First-principles data

With RPBE, we obtain for a Si₂Ge≡Si• centre near the HfO2/SiO2/Si0.75Ge0.25(001) interface, Si0.75Ge0.25 pseudomorphically strained to Si (0.4 Å into the Si0.75Ge0.25 from interface 1, the upper (001) face of Si0.75Ge0.25 against SiO2, total charge 0, reaction: Si-H + HF → Si-F + H2) (remark: one path at one site in one model; not checked against measurements) an energy of the initial state with respect to a lone neutral passivated site and a free HF molecule of -0.60 eV, a relative energy of the transition structure (zero: neutral passivated defect alone + gaseous HF) of 1.58 eV, an EFS relative to isolated neutral passivated site + HF(g) of -0.84 eV and a ΔE_rxn (separated reactants → separated products) of -0.82 eV. Calculations on an unsaturated bond on three-coordinate Si (nearest neighbors Ge, O and Si) near the boundary between SiO2 and the (001) face of Si0.5Ge0.5 strained to the lattice parameter of Si (0.7 Å into the Si0.5Ge0.5 from interface 2, total charge 0, reaction: Si-H + HF → Si-F + H2) with r2SCAN+rVV10 (remark: one path at one site in one model; not checked against measurements) yield an energy of the initial state with respect to a lone neutral passivated site and a free HF molecule of -0.17 eV, a relative energy of the transition structure (zero: neutral passivated defect alone + gaseous HF) of 1.02 eV and a ΔE_rxn (separated reactants → separated products) of -1.18 eV. Calculations on three-coordinated Ge defect (2 × Ge, 1 × O neighbors) near the interface of Ge(001) with Al2O3 (0.3 Å into the Ge from interface 2, the lower (001) face of Ge against Al2O3, total charge 0, reaction: Ge-H + HF → Ge-F + H2) with RPBE (remark: one path at one site in one model; the reactants have a lower arrangement; not checked against measurements) yield an energy of the initial state with respect to a lone neutral passivated site and a free HF molecule of 0.81 eV. Calculations on three-coordinated Si defect (2 × Si, 1 × O neighbors) near the interface of Si(001) with HfO2 (0.6 Å into the Si from interface 2, the lower (001) face of Si against HfO2, total charge 0, reaction: Si-H + HF → Si-F + H2) with HSE (remark: one path at one site in one model; not checked against measurements) yield an energy of the initial state with respect to a lone neutral passivated site and a free HF molecule of 0.16 eV, a relative energy of the transition structure (zero: neutral passivated defect alone + gaseous HF) of 1.27 eV, an EFS relative to isolated neutral passivated site + HF(g) of -1.05 eV and a ΔE_rxn (separated reactants → separated products) of -1.17 eV.